[ωB97X-D3(BJ)] reactant complex of the gas-phase ligand exchange Co(tmeda)Cl2 + SiH2Cl2 → CoH(tmeda)Cl + SiHCl3, quartet; tmeda: tetramethylethylenediamine: r(Si–Cl) for the bond made in the reaction = 3.17 Å, Mayer bond order for the silicon–chlorine bond established in the course of the reaction = 0.11